| Formula | Case | Method | Result |
|---|---|---|---|
| first transition state in the aqueous cleavage of the Zr-O bond of Zr(OH)3-OSi(OH)3 (a cluster model of a silicate of Zr) by HF | 3 further explicit waters, etchant at 1 mol/L, a path on which the metal first binds the new group; at this point: Zr-F forms | B3LYP-D4/C-PCM | d(Zr–O) for the bond to the leaving group 2.041 angstrom; magnitude of the imaginary frequency ν‡ 90 cm⁻¹; bond-forming Zr–F distance 2.859 angstrom; angle between the forming bond and the leaving-group bond 75 ° |
| gaseous Zr(OtBu)3 | name: tris(tert-butoxo)zirconium | ωB97X-D3(BJ) | r(Zr-O) (center to ligand) 1.931 angstrom; O–Zr–O interatomic angle 120 ° |
| first transition state for Zr–O bond cleavage in Zr(OH)3-OZr(OH)3 (ZrO2 cluster model) by HF in water | 3 further explicit waters, etchant at 1 mol/L, a path on which the metal first binds the new group; at this point: Zr-F forms | B3LYP-D4/C-PCM | d(Zr–O) for the bond to the leaving group 2.130 angstrom; magnitude of the imaginary frequency ν‡ 107 cm⁻¹; bond-forming Zr–F distance 2.958 angstrom; angle between the forming bond and the leaving-group bond 74 ° |
| first intermediate in H3PO4-induced Zr–O bond rupture in water for a ZrF3–OZr(OH)3 cluster representing ZrO2 | 3 further explicit waters, etchant at 1 mol/L, a path on which the metal first binds the new group; at this point: with the bond whole and a new group other than water on the metal | B3LYP-D4/C-PCM | d(Zr–O) for the bond to the leaving group 1.974 angstrom |
| gaseous Zr(OH)3⁺ | singlet, cation of: trihydroxozirconium | ωB97X-D3(BJ) | r(Zr-O) (center to ligand) 1.873 angstrom; O–Zr–O interatomic angle 114 ° |
| the second transition state in the aqueous cleavage of the Zr-O bond of ZrF3-OZr(OH)3 (a cluster model of ZrO2) by H3PO4 | 3 further explicit waters, etchant at 1 mol/L, a path on which the metal first binds the new group; at this point: 2 H transfers | B3LYP-D4/C-PCM | d(Zr–O) for the bond to the leaving group 2.024 angstrom; magnitude of the imaginary frequency ν‡ 633 cm⁻¹ |
| gaseous ZrOI⁻ | singlet, anion of: iodooxozirconium | ωB97X-D3(BJ) | distance between Zr and O 1.748 angstrom; distance between Zr and I 2.791 angstrom; bond angle ∠(I–Zr–O) 114 ° |
| gaseous Zr(OMe)2⁻ | doublet, anion of: dimethoxozirconium | ωB97X-D3(BJ) | r(Zr-O) (center to ligand) 1.979 angstrom; O–Zr–O interatomic angle 178 ° |